Mo4GaGeC2 (P-6m2), (11-20) surface, 6.2 Å film by HISS -> calculated band gap 0.0 eV
Zr-Ni-Bi compound Zr4NiBi2 (I4/mcm), (101) surface plane, 6.9 Å slab by r²SCAN+rVV10 -> calculated band gap 0.0 eV
V-Cr-Ni compound V5Cr4Ni (P4/mmm) by HSEsol -> calculated band gap 0.0 eV
TaVCrCo (I4/mmm) by r2SCAN (remark: doubtful) -> calculated band gap 0.0 eV
Fe-Ir compound Fe4Ir (I4/m), (110) surface plane, 9.1 Å slab by HSE06 -> calculated band gap 0.0 eV
Ta-Nb-Mo compound Ta2NbMo3 (P4/mmm), (110) surface plane, 9.0 Å slab by HSE06 -> calculated band gap 0.0 eV
GaInAg2Mg4S8 (Amm2) by mTASK -> calculated band gap 3.7 eV
V-Mo-Cr compound V3Mo2Cr4 (P-3m1), (10-10) surface plane, 14.4 Å slab by HSE06 -> calculated band gap 0.0 eV
KCuH2 (C2/m) by HISS -> calculated band gap 2.6 eV
ZrHf2S3Se3 (P31m), nanosheet, 3 layers thick by optB86b-vdW -> calculated band gap 0.7 eV
hafnium cobalt silicide (HfCoSi3) (Cmmm), (010) surface plane, 10.2 Å slab by BEEF-vdW -> calculated band gap 0.0 eV
AlGeTe3 (Cmc21), sheet, 2 layers by LDA -> calculated band gap 0.0 eV